Simulation summary

Calculations on ZnCN2 (space group R-3m) with DFT-r2SCAN yield a shear modulus G of 34 GPa and a Young's modulus of 94 GPa.
Calculations on LiCaSb (space group Pnma) (temperature: 300, doping: 20) with scattering in proportion to the density of states in r2SCAN with spin-orbit coupling yield an n-type Seebeck coefficient S (n = 10²⁰ cm⁻³, T = 300 K, scattering rate ∝ DOS) of -92 μV/K and a Seebeck coefficient at 300 K and a hole concentration of 10²⁰ cm⁻³ (scattering rate proportional to the DOS) of 17 μV/K.
Calculations on FeWCl6 (space group C2/c) with r2SCAN+U+rVV10 yield an E_form of -1.10 eV per atom.
With optB86b-vdW, we obtain for TlSrF5 (space group P4/mmm) a density of 7.01 g/cm^3 and an energy above the convex hull of competing phases of 1 meV per atom.
Calculations on Zn3Al2Se6 (space group R3) with DFT-HSE06 yield a theoretical direct band gap of 2.85 eV.
Calculations on Li2PdO2 (space group Immm) with DFT-r2SCAN yield a density of 4.91 g/cm^3, an energy above the convex hull of competing phases of -37 meV per atom and a cohesive energy per atom of 4.08 eV per atom. Experimentally, Li2PdO2 (Immm) has a density of 4.85 g/cm³ (Li2CuO2 type, single crystal, X-ray density, single-crystal X-ray diffraction).
Calculations on TaVW4Al2 (space group P-4m2) with DFT-r2SCAN yield a theoretical bandgap of 0.00 eV.
Calculations on tetragonal LiLuF4 with DFT-r2SCAN yield an atomic volume of 11.5 A^3/atom.